First-principles data

| Compound | Space group | Functional | Result |
|---|---|---|---|
| VWSi2 | Pmn21 | DFT-r2SCAN | theoretical band gap 0.0 eV |
| orthorhombic Ag4HfBa | Pmma | DFT-r2SCAN | density 8.37 g/cm³; energy above competing phases 25 meV/atom; cohesive energy 3.48 eV/atom; states at Fermi level 0.41 per eV per atom |